DFT results

According to r2SCAN+rVV10, Cs2HAsO4·2H2O (space group P21/c) has a ρ_calc of 3.76 g/cm^3, a formation energy with respect to competing phases of -32 meV/atom and an atomisation energy per atom of 3.86 eV/atom.